DFT results

Compound; Space group; Theory; Remark; Relative energy E_rel (reference: I-4 ordering) [meV/atom]
triclinic CdAg2GeSe4; P1; PBEsol0; doubtful: it includes the strain energy of another functional's geometry; 13.96